First-principles data

gaseous BH(NEtMe), name: (ethylmethylamido)hydridoboron by CCSD(T)//ωB97X-D3(BJ) (remark: not checked against measurements) → vertical ionisation energy (VIE) 7.43 eV, AIE 6.22 eV
Σ13 [-111] symmetric tilt grain boundary with (431) boundary planes in RhAl (CsCl structure) by DFT-PBEsol (remark: not checked against measurements) → grain boundary energy 1.482 J/m2
β-N4Si3, Ge_N, charge +2, spin 1/2, on the N site with 3 Si at a mean 1.73 Å, about C1 symmetry, nucleus: Si with 3 N at 1.68 to 1.70 Å and 1 Ge at 2.35 Å, 2.35 Å from the atom with the most spin by r2SCAN on HSE06 geometries (remark: this charge is never the stable one) → Voronoi spin population of the atom 0.141 electrons
unsupported (100) nanosheet comprising 6 cationic layers of orthorhombic Pca21-HfO2, polar axis c, with 2 × (O replaced by NH) on each face per 25 Å² cell by r2SCAN+rVV10 (remark: not checked against measurements) → fraction of the bulk polar displacement present at the slab centre, along the bulk polar direction 94 %, in-plane polar displacement of cations relative to anions at the film centre (magnitude) 0.271 Å, magnitude of the out-of-plane cation off-centering relative to the anions at the slab center 0.000 Å
amorphous In-Ga-O with In:Ga = 3:1, O vacancy (charge +1; the missing O was bonded to 2 In and 1 Ga; nearest metals Ga at 1.8 Å, In at 2.5 Å, In at 2.6 Å, Ga at 2.9 Å and In at 3.6 Å) by hybrid DFT (HSE06) (remark: not checked against measurements; a learned potential made the glass; it may ionize in a larger cell) → ΔE vs. the mean of the q+1 and q−1 charge states (state q never stable if ΔE > 0) 0.21 eV
interstitial Cl in amorphous InGaZnO4, at a site where it rests at charge -1 as a chloride ion, with Cl bonded to In at 2.64 Å, Zn at 2.64 Å, Fermi level at the conduction band minimum, against ½Cl2 by DD-PBE0 (remark: a learned potential made the glass; not checked against measurements; one site in one model) → ΔE_f (charge -1) -1.95 eV
A-type La2O3, Y_La, in its lowest form at each charge by HSEsol (remark: not checked against measurements) → relaxation volume in charge state 0 -6.9 Å^3, strain derivative of the formation energy in charge state 0 under tensile biaxial strain in the (001) plane 76 meV/%, dE_f/dε (uniaxial stress ∥ [100], tensile ε > 0, q = 0) 15 meV/%
gaseous Te(SiMe3)⁺, triplet, cation of: (trimethylsilyl)tellurium by ωB97X-D3(BJ) → Hirshfeld atomic charge of Te 0.56 e, Hirshfeld charge on the trimethylsilyl ligand 0.44 e, integrated spin density on the Te atom (Hirshfeld partitioning) 1.88, Hirshfeld spin population on the trimethylsilyl ligand 0.12
C2H5 adsorbate layer on the Al-terminated (110) surface of γ-TiAl, 1.37 nm² cell by RPBE//rev-vdW-DF2 (remark: not checked against measurements; the surface itself rearranges) → E_f per adsorbate at 6.6 nm⁻² (average, referenced to CH4(g) and H2(g)) 2.07 eV
aqueous conversion of [Ga(NH3)5(H2O)]³⁺ (octahedral, singlet) to [Ga(NH3)5]³⁺ (trigonal bipyramidal, singlet), balanced by liquid water by ωB97M-V/SMD//B3LYP-D4 with no outer waters (remark: not checked against measurements) → ΔG⦵ at 25 °C 16.6 kJ/mol
rhombohedral Al5Mo (space group R-3c, rhombohedral), (0001) top surface, current along [11-20], single crystal with fully diffuse surfaces by r2SCAN + a Boltzmann size-effect model (remark: not checked against measurements; its bulk resistivity comes from a calculation that missed its lab check) → resistivity of a 5 nm wide square wire at 295 K 69.3 μΩ cm, resistivity of a 10 nm wide square wire at 295 K 44.8 μΩ cm, resistivity of a 20 nm wide square wire at 295 K 32.3 μΩ cm
gas-phase reaction Fe(dmbd)(CO)3 → Fe(dmbd)(CO)2 + CO, dmbd: 2,3-dimethylbutadiene by ωB97M(2)//PBE0-D3(BJ) (remark: this method missed its lab check; far from the other functionals; a ground state's spin is unsure) → BDE_298 333.9 kJ/mol
polar orthorhombic (Pca21) ZrO2 with C on 6.25% of the cation sites, stress-free, one quasi-random Zr30C2O64 cell by HSE06 on r2SCAN+rVV10 geometries (remark: not checked against measurements) → calculated E_g (counting any defect levels) 5.27 eV
the gas-phase reaction Ge(iPrCp)2 → Ge(iPrCp) + iPrCp by ωB97M(2)//PBE0-D3(BJ) (remark: not checked against measurements) → BDE_298 279.9 kJ/mol
gaseous Ni(EtCp)F, name: (ethylcyclopentadienyl)fluoronickel by ωB97M-V//ωB97X-D3(BJ) (remark: the singlet is spin-contaminated, so the true gap is probably about twice this) → singlet–triplet electronic energy gap (E_S − E_T) 0.54 eV
rocksalt SeY (space group Fm-3m, cubic), r2SCAN structure by LAK (remark: the lattice has imaginary phonons at 295 K in one or more functionals) → product of bulk resistivity and electron mean free path, ρ₀λ, for constant mean free path 10.7 ×10⁻¹⁶ Ω m²
S-decorated O vacancy near the interface of amorphous Al2O3 on amorphous InGa3Zn2O8, 0.7 Å into the amorphous Al2O3 from interface 1 by TASK (remark: one site in one model; one charge is only metastable; the glass itself may hold the carrier; includes a wider rearrangement of the stack; an unsure charge correction; its depth differs with its charge; the same calculation in HSE06 missed its lab check) → thermodynamic charge-state transition energy (+4/+3) measured from the valence band top of amorphous InGa3Zn2O8 0.08 eV, thermodynamic charge-state transition energy (+2/+1) measured from the valence band top of amorphous InGa3Zn2O8 2.73 eV
clean (0001) facet of Ru, tetrakis(dimethylamido)hafnium adsorbed, 1.01 nm² cell by optB88-vdW//r2SCAN+rVV10 (remark: not checked against measurements; crowded by its periodic images) → molecular E_ads, negative for exothermic adsorption -3.21 eV
hexagonal OZn (space group P63mc, hexagonal), inversion domain boundary of the type IDB* on (10-10), under 2% tensile biaxial strain in the plane by DFT (r2SCAN) (remark: not checked against measurements) → fault energy per unit area 125 mJ/m²
bare α-Al2O3(0001) slab, ordered monolayer of the sulfonic acid C18H38O3S (R-SO3H → RSO3* + H*, R = octadecyl, H* on a surface anion), 3.41 molecules per nm², 2 per cell by r2SCAN+rVV10 on rev-vdW-DF2 geometries (remark: not checked against measurements) → per-molecule reaction energy ΔE_r (from the uncoated surface and gaseous reactant, ΔE_r < 0 favorable) -4.49 eV
reaction Ta(N(CH3)2)(NH)* + H* → Ta(NH)* + HN(CH3)2* on N-terminated ε-TaN(10-11) by rev-vdW-DF2 (remark: the saddle is only one stage's, and another may be higher; DFT didn't follow the whole path) → Ta-N bond length in the transition state (breaking bond) 2.29 Å, TS N···H distance (bond formation) 1.22 Å, TS imaginary mode frequency with a frozen slab (absolute value) 534 1/cm, q_Bader(ads) at the TS -0.28 e, zero-point energy contribution to the forward activation barrier -0.02 eV
the gas-phase reaction ZrCl3(OSiH3) → ZrCl2(OSiH3) + Cl by a collision-limit estimate on r2SCAN-D4//PBE0-D3(BJ) (remark: not checked against measurements) → log10 of an upper bound on the high-pressure rate constant in s⁻¹ at 200 °C -35.8, log10 of an upper bound on the high-pressure rate constant in s⁻¹ at 300 °C -26.4, log10 of an upper bound on the high-pressure rate constant in s⁻¹ at 400 °C -19.8
gaseous tris(methylcyclopentadienyl)scandium (Sc(MeCp)3), C atom (bonded to H, 2 C and Sc; C-C 1.41 to 1.42 Å, C-Sc 2.50 Å; one of 6 alike), isolated molecule by HSE06 ΔSCF on r2SCAN+rVV10 geometries (remark: its lab check passed, but lacked some of these elements) → binding energy E_b of the carbon 1s level with respect to the vacuum level on a scale anchored to one measured peak 289.43 eV, C 1s BE shift from C with 4 bonded H neighbors in CH4 vapor -1.41 eV
cubic Rh (space group Fm-3m, cubic), jump of one solute Ir atom into a neighboring Rh vacancy, 2.69 Å jump with fractional vector 0, 0.5, 0.5 by r2SCAN + a wind-force scattering model (remark: this method missed its lab check; the calculated sign isn't robust; its sign is often wrong in transition metals) → wind effective valence times resistivity, K, with the current parallel to the atomic jump (negative sign for a wind force along the electron flow) 0.000 μΩ cm
gas-phase reaction TiCl3(NHEt) → TiCl3(NH2) + C2H4 by transition-state theory on ωB97M(2)//PBE0-D3(BJ) (remark: not checked against measurements) → log10(k∞/s⁻¹) at 200 °C -19.5, log10(k∞/s⁻¹) at 300 °C -13.7, log10(k∞/s⁻¹) at 400 °C -9.5
gaseous Mo(MeCp)⁻, anion of: (methylcyclopentadienyl)molybdenum by ωB97M-V//ωB97X-D3(BJ) → spin multiplicity of the ground state 7
Mo(110)-(2×1)-O (0.5 ML, threefold hollow sites), Mo(CO)6 adsorbed, 1.12 nm² cell, gas at 10 Pa by transition-state theory on optB88-vdW//r2SCAN+rVV10 (remark: not checked against measurements) → log10 of the equilibrium site occupancy (fraction of sites) by the intact molecule at 250 °C, neglecting reactions -9.7
bond-breaking step that turns adsorbed AlH3Cl into adsorbed AlH3 plus chlorine adatom on Al/Ir-terminated IrAl(110) by harmonic transition-state theory on RPBE//rev-vdW-DF2 (remark: a bond is so stretched that an adsorbate may be little more than its pieces) → log10 k_f(200 °C) in s⁻¹ 5.1, log10 k_f(300 °C) in s⁻¹ 6.4, log10 k_f(400 °C) in s⁻¹ 7.4, base-10 logarithm of the per-site reverse rate constant in s⁻¹ at 300 °C and unit coverages 10.4
low-density non-crystalline SiO2, reaction Si-O + HF → Si-F + H-O of one molecule with one Si-O bond, at one 1.62 Å bond picked as typical, with the attacked Si bonded to 4 O, and the leaving O to 2 Si at an angle of 125° to the bond by rev-vdW-DF2 on r2SCAN+rVV10 geometries (remark: not checked against measurements; the glass is a bond-switching model) → encounter complex energy relative to the infinitely separated molecule and glass -0.05 eV
aq. reaction producing H2O + GeH2F(GeH3) from HF + GeH2(OH)(GeH3), undissociated molecules at 1 mol/L in pure water, no explicit solvent by DLPNO-CCSD(T)/CBS//B3LYP-D4 plus ωB97M-V/SMD solvation (remark: checked against only a few measurements; the continuum hydrates HF too weakly) → Gibbs free energy of reaction at 25 °C -29.6 kJ/mol
bare Cu(111), one impact of a neutral 5 eV H atom, incident along the normal, on a line that passes 0.71 Å from Cu at the top and 1.90 Å from Cu at the top, slab at 0 K, depths below the host's highest atom, negative above it by r2SCAN molecular dynamics (remark: one trajectory, not a mean; leaves out the loss to the electrons, which may be larger) → projectile depth position (t = 0.3 fs) -2.76 Å, projectile depth position (t = 2.2 fs) -2.13 Å, projectile depth position (t = 4 fs) -1.49 Å, projectile depth position (t = 5.8 fs) -0.87 Å, projectile depth position (t = 6.7 fs) -0.63 Å, projectile depth position (t = 8 fs) -0.46 Å
amorphous In-Zn oxide (In:Zn = 1:5), Zn atom (with a share of the trapped electrons; neighbours O at 1.89, 1.92 and 2.05 Å; nearest metal Zn at 2.77 Å; 2.34 Å from the defect) at interstitial H (charge -1; as a hydroxyl; nearest metals Zn at 2.3 Å, Zn at 2.3 Å, In at 2.5 Å, Zn at 2.6 Å and Zn at 2.6 Å) by DFT (r2SCAN) (remark: not checked against measurements; a learned potential made the glass; it may ionize in a larger cell; metals trap two of the electrons, and in HSE06 such forms are almost never as stable as charge +1; includes a lasting rearrangement of the glass; without the cell's charged background, about 0.2 eV higher per unit of positive charge; with the core hole its sign may differ) → initial-state zinc 1s core-electron binding energy minus its mean value in the film without defects 0.61 eV, change in the atom's initial-state Zn 1s binding energy on introducing the defect 0.88 eV